compound; symmetry; functional; remark; energy of formation [eV/atom]
IrCu; No. 221; revTPSS; doubtful: it includes the strain energy of another functional's geometry; 0.31
Sr2ScBiSn2O9; No. 65; MACE-MPA-0 (machine-learned potential); -; -2.31
InB4P2As3; No. 44; LDA; doubtful: it includes the strain energy of another functional's geometry; 0.00
PdCu5Sn2; Pmm2; GGA-PBEsol; -; -0.13
Mg3MoO6; C2/m; LDA; doubtful: it includes the strain energy of another functional's geometry; -2.76
LaFe2Si; No. 194; WC; doubtful: it includes the strain energy of another functional's geometry; -0.30
ScZr2Cu3Al3; No. 38; GGA-PBEsol; -; -0.45
CaZr2Pt3; No. 123; r²SCAN; -; -1.06
Cu3AuPd6; No. 5; GGA-PBEsol; -; -0.07
La2AsSe; C2/c; HSE; doubtful: it includes the strain energy of another functional's geometry; -2.07
Ga5NAs3Bi; No. 160; r²SCAN; -; -0.13
HfZr2STe5; No. 8; HSE06+D3(BJ); doubtful: it includes the strain energy of another functional's geometry; -1.13